First-principles data

## MgCe [Pm-3m], +2.4% strain along [001], no Poisson relaxation
PBEsol results
mean Fermi velocity: 0.881 10⁵ m/s
energy relative to the unstrained cell: 2.615 meV/atom
uniaxial stress, positive in tension: 1.098 GPa

## ordered Mg0.5Cd0.5Se [P4mm]
rev-vdW-DF2 results
theoretical band gap: 0.0 eV

## TaScBa2O6 [Pmm2]
r2SCAN results
energy of formation: -3.5 eV per atom

## CoRuMo2Ta4 [R-3m], -2% (0001) biaxial strain
PBE results
density of states within about 0.2 eV of the Fermi level: 0.479 states/eV per atom
spin polarisation near the Fermi level: 45.81 %
largest spin moment on one atom: 1.050 μB